Computed values

Substitutional Zn on the Hf site in HZO in Pc (total magnetic moment 1 μB for q = -1 and 0 μB for q = -2) was studied in r²SCAN (remark: one charge is never the lowest (negative U); this method missed its lab check), where its (-/2-) level relative to the valence band maximum equals 0.37 eV and its (-/2-) level's depth below the conduction band minimum equals 4.09 eV. NiCl adsorbed on Ni/Si-terminated NiSi(111) precovered with 5.2 CH3 per nm² (1.16 nm² cell) was studied in rev-vdW-DF2, where its net atoms-in-molecules (AIM) charge of the adsorbate equals -0.63 e, its ΔΦ (after minus before adsorption) equals 0.25 eV and its upper end of the adsorbate's harmonic vibrational spectrum equals 313 cm⁻¹. Substitutional vanadium on the Hf site in zircon-type hafnium orthosilicate (charge -2, spin 3/2, about C2v symmetry, nucleus: Hf with 8 O at 2.06 to 2.31 Å, 3.44 Å from the atom with the most spin, mean of 2 alike) was studied in DD-PBE0 on HSE06 geometries (remark: hardly checked against measurements for such a metal; the isotropic part lacks core polarization), where its isotropic hyperfine coupling constant of ¹⁷⁷Hf equals 1.92 MHz and its ¹⁷⁷Hf anisotropic hyperfine parameter b (A∥ = a + 2b) equals 0.10 MHz. Within r²SCAN with half a core hole, an O atom (neighbours Zn at 1.86 Å (which has 4 O), Zn at 2.00 Å (4 O), Zn at 2.02 Å (5 O), In at 2.09 Å (5 O)) in amorphous In-Zn oxide (In:Zn = 1:1) (defect-free, quenched sample 6, 1 eV broadening, energy scale calibrated to ZnO's measured peak) (remark: such values missed their lab check; a learned potential made the glass) is found to have an oxygen K-edge XAS onset (0.25 Mb cross-section threshold) of 531.22 eV, a centre of gravity of the oxygen K-edge X-ray absorption spectrum over 528–548 eV of 539.08 eV, a position of the 1st of 2 absorption peaks at the O K edge of 535.6 eV and a hν at the 2nd of 2 O K-edge absorption maxima of 540.1 eV. Within DD-PBE0 on HSE06 geometries, a defect pair of substitutional Sc on the Hf site and substitutional C on the O site in monoclinic hafnia in P21/c (charge 0, spin 1/2, on the O site with 3 Hf at a mean 2.08 Å, about C1 symmetry, nucleus: C with 1 O at 1.39 Å, 2 Hf at 2.25 to 2.49 Å and 1 Sc at 2.29 Å, part of the defect and with the most spin) is found to have an A_iso(¹³C) of 61.2 MHz, an axial component b of the carbon-13 hyperfine tensor (A∥ = a + 2b) of 59.7 MHz and an integrated spin magnetization in the atom's Voronoi volume of 0.640 electrons. The band of the antisymmetric Mo-O stretch of O bonded to C and three Mo (one mode per cell) at the reacting site before the step OMe* → O* + CH3* (earlier: OMe is adsorbed alone) on bare molybdenum (110) substrate (1.1 nm² surface cell) was studied in rev-vdW-DF2, where its average bond length for the stretching mode equals 2.218 Å. the reaction Cu(CF3C(O)CC(CF3)O)(vtms)* → Cu(vtms)* + CF3C(O)CC(CF3)O* on Al/Cu-terminated η2-CuAl(001) (axes b < c < a) (vtms: vinyltrimethylsilane, SiC5H12) was studied in rev-vdW-DF2, where its stretched Cu-O bond length in the TS geometry (bond breaking) equals 2.27 Å, its imaginary frequency of the transition state (magnitude, rigid slab) equals 51 cm⁻¹, its Bader charge on the adsorbate in the transition state (net) equals -2.97 e and its ZPE difference between transition state and initial state equals -0.02 eV. a free-standing (101) film of 6 cation layers cut from tetragonal (P42/nmc) ZrO2 (indexed on a 3.6 × 3.6 × 5.2 Å cell, bare, doped with 1 La for Zr and 1 F for O per 45 Å² cell, dopants in the middle layers) was studied in LDA on r²SCAN+rVV10 geometries (remark: not checked against measurements), where its La solution energy with hexagonal La2O3 and HF as sources and monoclinic ZrO2 and H2O as sinks equals -0.780 eV per La and its magnitude of the change in the vacuum-level step ΔE_vac due to doping equals 0.20 eV. Arsenic interstitial at the 30° Shockley partial in silicon in Fd-3m (Burgers vector 1/6⟨112⟩, line along ⟨110⟩, glide plane (111), core structure: glide set, with its core atoms paired along the line, one defect per 15.4 Å of line) was studied in dielectric-dependent r²SCAN hybrid on r²SCAN geometries (remark: the same calculation in r2SCAN missed its lab check), where its E_b to the dislocation (q = 0, E_b > 0 attractive) equals 2.13 eV. Within r²SCAN-D4//ωB97X-D3(BJ), the gas-phase reaction Ga(C2H5)I2 + HI → GaI3 + C2H6 is found to have a 298 K reaction enthalpy of -123.2 kJ mol⁻¹. Within PBEsol on HSE06 geometries, a defect pair of substitutional P on the Si site and substitutional Ge on the Si site in beta-silicon nitride (charge 0, spin 1/2, about C1 symmetry, nucleus: Si with 4 N at 1.66 to 1.74 Å, 2.99 Å from the atom with the most spin) (remark: this charge is never the stable one; the isotropic part lacks core polarization) is found to have a ²⁹Si a_iso of -42.8 MHz and an anisotropic ²⁹Si hyperfine constant b (A∥ = a + 2b) of -3.86 MHz. A defect pair of a Mg vacancy and substitutional Ga on the Mg site in periclase (magnesia) (charge +1, spin 1, about C2v symmetry, nucleus: Ga with 6 O at 1.97 to 2.10 Å, part of the defect, 3.57 Å from the atom with the most spin) was studied in DD-PBE0 on HSE06 geometries (remark: the isotropic part lacks core polarization), where its gallium-69 contact hyperfine constant equals -1.70 MHz and its axial hyperfine coupling constant b of ⁶⁹Ga (with A∥ = a + 2b) equals 0.21 MHz. Within transition-state theory with Eckart tunneling on ωB97M-V//ωB97X-D3(BJ), the gas-phase addition MoO2(acac)2 + BH3 → MoH(O)(BH2O)(acac)2 (acac: acetylacetonate) (remark: not checked against measurements; overstated, as the saddle lies below the reactants; may be far slower at low pressure) is found to have a log10(k_∞/k_coll) at 100 °C of -0.4, a log10(k_∞/k_coll) at 200 °C of -1.1, a log10(k_∞/k_coll) at 300 °C of -1.7 and a log10(k_∞/k_coll) at 400 °C of -2.1. the surface reaction SiH3N(CH3)2(ads) → SiH2N(CH3)2(ads) + H(ads) on Co/Si-terminated CoSi(100) initially covered with N(CH3)2 at 3.4 per nm² (supercell area of 1.17 nm²) was studied in harmonic transition-state theory on rev-vdW-DF2 (remark: this method missed its lab check on clean surfaces' barriers; the layer rearranges into a higher form than its reference, and a lower one may exist; it may split as it lands; may be too fast, as any rise to the separated fragments isn't counted), where its log10 of the forward rate coefficient in s⁻¹ at 200 °C equals 13.0, its log10 of the forward rate coefficient in s⁻¹ at 300 °C equals 13.0 and its log10 of the forward rate coefficient in s⁻¹ at 400 °C equals 13.1. an added Pt atom in a-WSi2 (initial guess: largest voids, structure relaxed, mean across sites) was studied in r²SCAN (remark: this method missed its lab check; a learned potential made the glass; single hops understate the barrier to diffusion), where its lowest single-hop migration barrier equals 1.08 eV and its E_sol(TS) of the lowest-barrier hop, ref. bulk Pt equals -0.31 eV. Within TASK, an O vacancy near the interface of amorphous La2O3 on amorphous SiO2 (3.3 Å into the amorphous SiO2 from interface 1, at a site bonded to 2 Si) (remark: one site in one model; not converged with the cell's size; the same calculation in HSE06 missed its lab check) is found to have an effective electron correlation energy, U_eff, of the defect in charge state -1 of -0.48 eV. The etch step (*Ge)GeF3 + F(g) → *Ge• + GeF4(g) (F• breaking the last Ge-Ge back bond) on Ge(111) with one H on each top Ge atom (1.25 nm² supercell) was studied in HSE06-D3(BJ)//r²SCAN+rVV10 (remark: not checked against measurements), where its lowest reaction energy found among the sites, separated reactants to separated products equals -2.11 eV. An ordered monolayer of the amine C10H6F17N (R-NH2 → RNH2*, R = 1H,1H,2H,2H-perfluorodecyl) on adsorbate-free Al(111) surface (areal density 2.9 nm⁻², 1-molecule supercell) was studied in rev-vdW-DF2, where its tail gauche bond count equals 0 per cell, its mean count of surface attachment bonds equals 1 per molecule and its bond distance between the adsorbate N and the surface Al equals 2.16 Å. Within PBEsol on rescaled r²SCAN geometries, the substitutional Ru-Ti pair (both on Cu sites) in copper in Fm-3m (separated by 4.40 Å, their lattice sites by 4.37 Å, 2 host atoms adjacent to both, 108-site supercell) (remark: the same calculation in r2SCAN missed its lab check on indium's pairs in Cu and Ag; the interaction reaches far, so further shells and periodic images may matter) is found to have a binding energy (positive for attraction) of 0.093 eV. Within r²SCAN, interstitial Ar in CoAl in Pm-3m (most stable site, Ar next to 2 Co and 4 Al) (remark: run without spin, though r2SCAN would give the crystal moments) is found to have an Ar vibrational energy ħω (lowest of three modes, frozen host lattice) of 40 meV, an Ar LVM energy (middle of 3 modes, fixed host) of 41 meV and a vibrational quantum hν of Ar in a rigid host (stiffest of three modes) of 54 meV. Vacancy-mediated migration of Ru in zirconium disilicide in Cmcm (Zr-site substitution with a V_Zr partner, c < a < b setting) was studied in PBEsol on r²SCAN geometries (remark: not checked against measurements), where its vacancy–solute binding energy, positive for attraction equals 0.10 eV. Ta substituting for Si at the (211) twin boundary in C11b MoSi2 (one solute atom per 0.85 nm²) was studied in GGA-PBEsol (remark: not checked against measurements), where its Rice-Wang strengthening energy per solute atom (positive = strengthening, negative = embrittling), solute in its most stable site on either fracture surface equals 0.72 eV. Vacancy-mediated migration of Sb in platinum dialuminide in Fm-3m (substitutional on the Al site, paired with V_Al) was studied in PBEsol on r²SCAN geometries (remark: not checked against measurements), where its vacancy–solute binding energy, positive for attraction equals 0.36 eV. Within LAK on r²SCAN geometries, an O atom (bonded to 3 Ga at 1.83 to 2.07 Å) in amorphous Ga-Zn oxide (Ga:Zn = 5:1) (defect-free, quenched sample 5) (remark: such values missed their lab check; a learned potential made the glass) is found to have a nuclear quadrupole coupling constant C_Q of ¹⁷O of 5.31 MHz.